{"formula": "Nb2TeSe", "sg": "P3m1", "xc": "optB88-vdW", "volume [Å³/atom]": 21.9}
{"formula": "ZrS2", "case": "ultrathin sheet, in-plane strain: -1.5%, biaxial", "xc": "GFN1-xTB (tight binding)", "calculated band gap [eV]": 0.88}
{"formula": "Ba2TiPbO6", "sg": "Amm2", "xc": "MACE-MPA-0 (machine-learned potential)", "formation energy [eV/atom]": -2.52}
{"formula": "SnSi5Ge6", "sg": "C2, no. 5", "case": "ε_[010] = +3%, uniaxial", "xc": "PBEsol", "longest distance from Sn to its first shell of neighbours [Å]": 2.613, "mean transverse strain [%]": -0.803}